First-principles data

When a surface Ti atom (bonded to 5 O, and to O of the adsorbate; 0.7 Å below the adsorbate-free surface's top heavy atom) beside intact adsorbed H2O2 on clean (101) face of TiO$_{2}$ in the anatase structure (adsorbate coverage of 0.86 per nm²) is calculated with PBEsol ΔSCF on r2SCAN+rVV10 geometries (remark: its calibration, in a metal, may not carry over; less sure for a transition metal in a compound), the BE(Ti 2p3/2) relative to E$_{vac}$ of the surface prior to adsorption (single-line experimental calibration) is 462.99 eV.

We ran r2SCAN ΔSCF on r2SCAN+rVV10 geometries on a surface Ti atom (bonded to 8 Si, and to Cl of the adsorbate; 0.1 Å above the adsorbate-free surface's top heavy atom; one of 2 alike) beside reacted SnCl4 (split into Cl2Sn (on Si and Ti) and 2 × Cl (on Ti)) on bare C54-TiSi2(001) (coverage 0.64 per nm²) (remark: its lab check passed, but had no case like this; the thin slab distorts; the surface is metastable, as it has a lower form; its calibration, in a metal, may not carry over; other products may be lower) and found that its Ti 2p3/2 BE (vs. E$_{F}$, one-point calibration to experiment) is 454.26 eV.